Computed values

PBEsol run on ordered Si₀.₅Sn₀.₃₇₅Ge₀.₁₂₅ in Pm3̄m (remark: doubtful: the cell and its end members may not have kept one structure) finished: energy of mixing from SiSn and SiGe in the Fm-3m structure = 35.49 meV/atom